Calculated properties

Q: What does HSE06@PBE give for a (110) slab of NaRbHI in P4mm (film thickness 12.3 Å)?
A: The electron affinity is 1.33 eV.

Task: estimate the DFT-PBE result for Ga4AlSb5 in Cm.
Answer: cell volume per atom 30.2 Å³/atom

Task: estimate the mBJ result for Hf2LaNaO6 in Imm2 (remark: doubtful).
Answer: direction-averaged hole mass mh (harmonic mean) 2.268 m_e

Task: estimate the DFT (LDA) result for a sheet of TiS2 in P-3m1 (3 layers).
Answer: energy of cleavage 0.42 J/m2

Q: What does DFT (r2SCAN) give for a (11-20) slab of ordered LiTa0.5Nb0.5O3 in R-3 (film thickness 7.7 Å)?
A: The electron affinity is 3.99 eV.

Task: estimate the rev-vdW-DF2 result for Sc substituting for Y in YB2C2 in P4/mbm (1 in 8) (remark: doubtful: it includes the strain energy of another functional's geometry).
Answer: substitution energy E_sub 0.50 eV

Q: What does SevenNet-0 (machine-learned potential) give for a neutral Sn-on-Zn antisite in ZnSnO3 in R32 (40-atom cell, from the pure elements)?
A: The E_f is 0.97 eV.

Task: estimate the PBE0@PBE result for a sheet of PbSnO2 in P4mm (1 layer).
Answer: calculated band gap 4.13 eV